RaNiSi [C2/m]
functional: DFT (r2SCAN)
ΔHf: -0.42 eV per atom

Li2Cr2CO2 [R-3m]
functional: DFT (r2SCAN)
ΔHf: -1.40 eV per atom

titanium osmium silicide (TiOs2Si2) [I4/mmm, No. 139]
functional: DFT (r2SCAN)
ΔHf: -0.48 eV per atom

Ba2CdCl2F4 [I4/mmm, No. 139]
functional: r2SCAN+rVV10
ΔHf: -3.25 eV per atom

Ba3Se4I2 [C2/c, No. 15]
functional: r2SCAN+rVV10
ΔHf: -1.80 eV per atom

nickel tin antimonide (Ni12Sn3Sb2) [I4mm, No. 107]
functional: DFT (r2SCAN)
ΔHf: -0.13 eV per atom

Tl2MgCl4 [I4/mmm]
functional: DFT (r2SCAN)
ΔHf: -1.61 eV per atom

2H-CuScO2 [P63/mmc]
functional: DFT (r2SCAN)
ΔHf: -2.59 eV per atom

strontium nickel gallium oxide (Sr7Ni5Ga2O20) [C2, No. 5]
functional: DFT (r2SCAN)
ΔHf: -2.09 eV per atom

calcium lanthanum silicide (CaLaSi2) [Amm2, No. 38]
functional: DFT (r2SCAN)
ΔHf: -0.70 eV per atom

Nb3Re intermetallic [Fm-3m, No. 225]
functional: DFT (r2SCAN)
ΔHf: -0.23 eV per atom

BaAgSF [P4/nmm, No. 129]
functional: DFT (r2SCAN)
ΔHf: -2.28 eV per atom